H interstitial defect in a low-density amorphous InGaZnO₄ network (5.53 g cm⁻³), averaged across sites by DD-PBE0 + transition-state theory with r2SCAN prefactors (remark: a learned potential made the glass; not checked against measurements) → log10 of the intersite proton jump rate in Hz at 100 °C, lowest-barrier hop between O sites, charge state +1 4.3, log10 of the intersite proton jump rate in Hz at 250 °C, lowest-barrier hop between O sites, charge state +1 6.7